Simulation summary

LaPt2Zn2 [P4/mmm] by HISS => mean density of states in a window of roughly ±0.2 eV centred on E_F 0.372 states/eV per atom
MgMoRu2 [P4/mmm] by PBEsol+SOC => mean density of states in a window of roughly ±0.2 eV centred on E_F 0.523 states/eV per atom, average v_F 3.741 10⁵ m/s
Al2ZnNiIr2Zr3 [Amm2], in the unit cell of Ti3Ir2NiZnAl2 by r2SCAN+SOC => mean density of states in a window of roughly ±0.2 eV centred on E_F 0.444 states/eV per atom
W2N [R-3m], at 8 GPa by WC => mean density of states in a window of roughly ±0.2 eV centred on E_F 0.535 states/eV per atom, average v_F 4.135 10⁵ m/s
NbReS3Se [P3m1] by rVV10 => mean density of states in a window of roughly ±0.2 eV centred on E_F 0.793 states/eV per atom, shear modulus (VRH average) 22.11 GPa, Hill-averaged Young's modulus 58.20 GPa, elastic constant C11 124.7 GPa, elastic constant C12 71.68 GPa, elastic constant C13 9.52 GPa
Zr4BN3 [Pm-3m] by TM => mean density of states in a window of roughly ±0.2 eV centred on E_F 0.325 states/eV per atom
NbZrAs [I4/mmm], -0.8% biaxial strain parallel to (001) by DFT-r2SCAN => mean density of states in a window of roughly ±0.2 eV centred on E_F 0.511 states/eV per atom, average in-plane stress (σ_xx + σ_yy)/2 (tensile > 0) -2.474 GPa
PdHf2N [R-3m] by DFT-PBEsol => mean density of states in a window of roughly ±0.2 eV centred on E_F 0.556 states/eV per atom, average v_F 3.949 10⁵ m/s, shear modulus (VRH average) 73.77 GPa, Hill-averaged Young's modulus 196.1 GPa, elastic constant C11 315.6 GPa, elastic constant C12 117.4 GPa
PdCuP [P4/nmm] by DFT-PBEsol => mean density of states in a window of roughly ±0.2 eV centred on E_F 0.537 states/eV per atom, direction-averaged Drude plasma frequency 5.627 eV, intraband plasma energy for polarisation parallel to the basal plane 5.894 eV, unscreened plasma frequency along c 5.049 eV, orientationally averaged ρλ figure of merit 9.151 10⁻¹⁶ Ω m², (ρλ)_ab 8.334 10⁻¹⁶ Ω m²
TiYPO [P4/nmm], in the unit cell of YRuPO by rMS-RPBEl => mean density of states in a window of roughly ±0.2 eV centred on E_F 0.398 states/eV per atom
Ga2LaBaGe2 [P-3m1] by WC => mean density of states in a window of roughly ±0.2 eV centred on E_F 0.444 states/eV per atom
TiSTe [P-3m1], -3% biaxial strain parallel to (0001) by DFT (LDA) => mean density of states in a window of roughly ±0.2 eV centred on E_F 0.531 states/eV per atom, energy difference ΔE with respect to the unstrained lattice 15.14 meV atom⁻¹, average in-plane stress (σ_xx + σ_yy)/2 (tensile > 0) -3.958 GPa
IrSrSi [P4/nmm] by DFT (LDA) (remark: doubtful: it relaxed to a cell whose proportions differ from the given one's by over 8%) => mean density of states in a window of roughly ±0.2 eV centred on E_F 0.554 states/eV per atom
Al5Cu [Pmmm], in the unit cell of AgAl5 by DFT (LDA) => mean density of states in a window of roughly ±0.2 eV centred on E_F 0.376 states/eV per atom
SnPd5 [C2/m], -1.5% biaxial strain parallel to (010) by DFT-PBEsol => mean density of states in a window of roughly ±0.2 eV centred on E_F 0.658 states/eV per atom, energy difference ΔE with respect to the unstrained lattice 3.979 meV atom⁻¹, average in-plane stress (σ_xx + σ_yy)/2 (tensile > 0) -3.105 GPa
GaIn3P4 [R-3m] by DFT-r2SCAN => mean density of states in a window of roughly ±0.2 eV centred on E_F 0.498 states/eV per atom